monoclinic Sc₂Si₂O₇ (space group P2₁/c) was studied in DFT-r2SCAN, where its net magnetic moment μ equals 0.0 μB per atom.